DFT results

## AgNiAuF₆ [P3̄1c, trigonal]
r2SCAN+U results
mean atoms-in-molecules (AIM) basin volume for Ag: 18.7 Å^3
mean atoms-in-molecules (AIM) basin volume for Ni: 8.9 Å^3
mean atoms-in-molecules (AIM) basin volume for Au: 16.3 Å^3
mean atoms-in-molecules (AIM) basin volume for F: 14.0 Å^3

## Sc₆Rh₅Ag [Immm, orthorhombic]
r²SCAN results
mean atoms-in-molecules (AIM) basin volume for Sc: 10.4 Å^3
mean atoms-in-molecules (AIM) basin volume for Rh: 24.0 Å^3
mean atoms-in-molecules (AIM) basin volume for Ag: 22.4 Å^3

## Rh2Ga9 [P21/c]
r²SCAN results
mean atoms-in-molecules (AIM) basin volume for Rh: 18.5 Å^3
mean atoms-in-molecules (AIM) basin volume for Ga: 15.8 Å^3

## Cs₂VH₄F₁₀ [P2₁/c, monoclinic]
r2SCAN+U results
mean atoms-in-molecules (AIM) basin volume for Cs: 34.8 Å^3
mean atoms-in-molecules (AIM) basin volume for V: 6.4 Å^3
mean atoms-in-molecules (AIM) basin volume for H: 1.0 Å^3
mean atoms-in-molecules (AIM) basin volume for F: 16.7 Å^3

## PtV₄S₈ [P6₃/mmc, hexagonal]
r²SCAN results
mean atoms-in-molecules (AIM) basin volume for Pt: 16.7 Å^3
mean atoms-in-molecules (AIM) basin volume for V: 9.1 Å^3
mean atoms-in-molecules (AIM) basin volume for S: 20.1 Å^3

## Co2WGa [P4/mmm]
r²SCAN results
mean atoms-in-molecules (AIM) basin volume for Co: 11.8 Å^3
mean atoms-in-molecules (AIM) basin volume for W: 14.6 Å^3
mean atoms-in-molecules (AIM) basin volume for Ga: 11.8 Å^3

## Ca₃Mg₂In₂ [Immm, orthorhombic]
r²SCAN results
mean atoms-in-molecules (AIM) basin volume for Ca: 17.1 Å^3
mean atoms-in-molecules (AIM) basin volume for Mg: 18.4 Å^3
mean atoms-in-molecules (AIM) basin volume for In: 54.5 Å^3

## FeTc₂O₈ [C2/m, monoclinic]
r2SCAN+rVV10 results
mean atoms-in-molecules (AIM) basin volume for Fe: 7.9 Å^3
mean atoms-in-molecules (AIM) basin volume for Tc: 10.9 Å^3
mean atoms-in-molecules (AIM) basin volume for O: 15.8 Å^3

## Sc₈IrAl₂ [Immm, orthorhombic]
r²SCAN results
mean atoms-in-molecules (AIM) basin volume for Sc: 14.7 Å^3
mean atoms-in-molecules (AIM) basin volume for Ir: 41.1 Å^3
mean atoms-in-molecules (AIM) basin volume for Al: 39.0 Å^3

## CrRhO₄ [Cmmm, orthorhombic]
r2SCAN+U results
mean atoms-in-molecules (AIM) basin volume for Cr: 7.0 Å^3
mean atoms-in-molecules (AIM) basin volume for Rh: 10.4 Å^3
mean atoms-in-molecules (AIM) basin volume for O: 10.6 Å^3

## NaSbBr₄ [C2/c, monoclinic]
r2SCAN+rVV10 results
mean atoms-in-molecules (AIM) basin volume for Na: 9.8 Å^3
mean atoms-in-molecules (AIM) basin volume for Sb: 21.4 Å^3
mean atoms-in-molecules (AIM) basin volume for Br: 39.5 Å^3

## Ba₂Sb₂Te [I4/mmm, tetragonal]
r2SCAN+rVV10 results
mean atoms-in-molecules (AIM) basin volume for Ba: 29.0 Å^3
mean atoms-in-molecules (AIM) basin volume for Sb: 36.9 Å^3
mean atoms-in-molecules (AIM) basin volume for Te: 50.4 Å^3

## CaLa₂Y₂ [P4/mbm, tetragonal]
r²SCAN results
mean atoms-in-molecules (AIM) basin volume for Ca: 20.5 Å^3
mean atoms-in-molecules (AIM) basin volume for La: 42.1 Å^3
mean atoms-in-molecules (AIM) basin volume for Y: 39.8 Å^3

## SrNi₄Sb₂ [R3̄m, rhombohedral]
r²SCAN results
mean atoms-in-molecules (AIM) basin volume for Sr: 20.0 Å^3
mean atoms-in-molecules (AIM) basin volume for Ni: 12.8 Å^3
mean atoms-in-molecules (AIM) basin volume for Sb: 27.2 Å^3

## Sb2Se [P1]
r2SCAN+rVV10 results
mean atoms-in-molecules (AIM) basin volume for Sb: 30.8 Å^3
mean atoms-in-molecules (AIM) basin volume for Se: 33.3 Å^3

## TlCuNpTe₃ [Cmcm, orthorhombic]
r2SCAN+rVV10 results
mean atoms-in-molecules (AIM) basin volume for Tl: 30.5 Å^3
mean atoms-in-molecules (AIM) basin volume for Cu: 16.0 Å^3
mean atoms-in-molecules (AIM) basin volume for Np: 21.7 Å^3
mean atoms-in-molecules (AIM) basin volume for Te: 38.3 Å^3

## AuIrSe₂ [R3̄m, rhombohedral]
r²SCAN results
mean atoms-in-molecules (AIM) basin volume for Au: 29.8 Å^3
mean atoms-in-molecules (AIM) basin volume for Ir: 17.6 Å^3
mean atoms-in-molecules (AIM) basin volume for Se: 20.8 Å^3

## YAgAl₄Ge₂ [R3̄m, rhombohedral]
r²SCAN results
mean atoms-in-molecules (AIM) basin volume for Y: 16.7 Å^3
mean atoms-in-molecules (AIM) basin volume for Ag: 34.6 Å^3
mean atoms-in-molecules (AIM) basin volume for Al: 9.5 Å^3
mean atoms-in-molecules (AIM) basin volume for Ge: 34.8 Å^3

## Ba₂OsH₆ [Fm3̄m, cubic]
r²SCAN results
mean atoms-in-molecules (AIM) basin volume for Ba: 26.4 Å^3
mean atoms-in-molecules (AIM) basin volume for Os: 19.2 Å^3
mean atoms-in-molecules (AIM) basin volume for H: 9.8 Å^3

## KSrUBr6 [P-31c]
r2SCAN+U results
mean atoms-in-molecules (AIM) basin volume for K: 23.5 Å^3
mean atoms-in-molecules (AIM) basin volume for Sr: 19.8 Å^3
mean atoms-in-molecules (AIM) basin volume for U: 22.9 Å^3
mean atoms-in-molecules (AIM) basin volume for Br: 46.4 Å^3

## Cu3Mn(SeO3)4 [P-1]
r2SCAN+U results
mean atoms-in-molecules (AIM) basin volume for Cu: 9.8 Å^3
mean atoms-in-molecules (AIM) basin volume for Mn: 10.2 Å^3
mean atoms-in-molecules (AIM) basin volume for Se: 12.5 Å^3
mean atoms-in-molecules (AIM) basin volume for O: 12.3 Å^3

## RbHgSnTe₃ [Cmcm, orthorhombic]
r2SCAN+rVV10 results
mean atoms-in-molecules (AIM) basin volume for Rb: 28.9 Å^3
mean atoms-in-molecules (AIM) basin volume for Hg: 26.3 Å^3
mean atoms-in-molecules (AIM) basin volume for Sn: 23.1 Å^3
mean atoms-in-molecules (AIM) basin volume for Te: 42.6 Å^3

## HfCuZn2 [Cmcm]
r²SCAN results
mean atoms-in-molecules (AIM) basin volume for Hf: 15.1 Å^3
mean atoms-in-molecules (AIM) basin volume for Cu: 15.5 Å^3
mean atoms-in-molecules (AIM) basin volume for Zn: 15.3 Å^3

## NbS3 [P21/c]
r2SCAN+rVV10 results
mean atoms-in-molecules (AIM) basin volume for Nb: 12.2 Å^3
mean atoms-in-molecules (AIM) basin volume for S: 21.6 Å^3